DFT results

According to LDA+U, rhombohedral TiBi$_{2}$FeO$_{6}$ (R-3, no. 148) has a maximum local spin moment of 3.602 μ_B.
At the DFT (PBEsol) level, GeSi5 (P-3m1) (+2% uniaxial strain along [0001]) shows an elastic strain energy of 4.302 meV per atom and a σ (uniaxial, tension positive) of 3.362 GPa.